Computed values

With binary-encounter-Bethe (BEB) theory on Hartree-Fock orbitals with an ωB97M-V threshold, we obtain for gaseous NbCl5(NH3) (name: amminepentachloroniobium) (remark: not checked against measurements; Hartree-Fock's electronic state may differ from DFT's) a total electron-impact ionization cross section at 12 eV of 0.167 Å², a total electron-impact ionization cross section at 15 eV of 2.14 Å², a total electron-impact ionization cross section at 20 eV of 7.33 Å², a total electron-impact ionization cross section at 30 eV of 14.4 Å², a total electron-impact ionization cross section at 50 eV of 20.2 Å² and a total electron-impact ionization cross section at 70 eV of 21.4 Å².